DFT results

bare Si(100), with buckled dimers (p(2×2)), etch step CF4(g) → CF3 (on 1 Si) + F (on 1 Si) (CF4 breaking its C-F bond), 1.18 nm² cell; rev-vdW-DF2//r2SCAN+rVV10 (remark: not checked against measurements); adsorption energy before reaction (negative if bound): -0.16 eV; reaction energy (from the separated reactants to the product): -2.69 eV
α-cristobalite SiO2(101) with 4.9 single silanols per nm², reaction O-VOCl2* + H2O → O-VOCl(OH)* + HCl (co-reactant's ligand exchange; following O-H* + VOCl3 → O-VOCl2* + HCl; the grafted V is bonded to one O of the surface), 1.63 nm² cell; rev-vdW-DF2//r2SCAN+rVV10 (remark: not checked against measurements); adsorption energy before reaction (negative if bound): -0.67 eV; reaction energy (from the separated reactants to the separated products): 0.20 eV; reaction energy (from the separated reactants to the separated products, at the best site found): 0.04 eV; reaction energy (from the separated reactants to the adsorbed products, before desorption): -0.26 eV; desorption energy of the gaseous product: 0.46 eV